{"compound": "surface reaction SiHN(CH3)2_ads → SiN(CH3)2_ads + H_ads on single-crystal Mo(110)", "method": "harmonic transition-state theory on rev-vdW-DF2", "remark": "this method missed its lab check on barriers", "log10 of the rate constant of the forward reaction in s⁻¹ at 200 °C": 13.0, "log10 of the rate constant of the forward reaction in s⁻¹ at 300 °C": 13.0, "log10 of the rate constant of the forward reaction in s⁻¹ at 400 °C": 13.0, "300 °C reverse rate constant per site at unit coverages, log10(k/s⁻¹)": 9.5}
{"compound": "the reaction CH2CCH* + O* → CHCCH* + OH* on Ru(10-11)", "method": "harmonic transition-state theory on rev-vdW-DF2", "remark": "this method missed its lab check on barriers", "log10 k_fwd (s⁻¹ per site, unit coverages) at 200 °C": -1.3, "log10 k_fwd (s⁻¹ per site, unit coverages) at 300 °C": 1.3, "log10 k_fwd (s⁻¹ per site, unit coverages) at 400 °C": 3.1, "300 °C reverse rate constant per site at unit coverages, log10(k/s⁻¹)": 2.2}